DFT-r2SCAN run on YNiAl in P-62m finished: density of states within about 0.2 eV of the Fermi energy = 0.717 states/eV per atom
DFT-PBE run on Si2Ge5C in P-42m finished: density = 4.525 g/cm^3, average nearest-neighbor distance = 2.238 angstrom, unit cell dimension a = 5.417 angstrom, cell length c = 5.394 angstrom, mean Si–neighbor distance (4 nearest neighbors) = 2.411 angstrom, mean C–neighbor distance (4 nearest neighbors) = 2.128 angstrom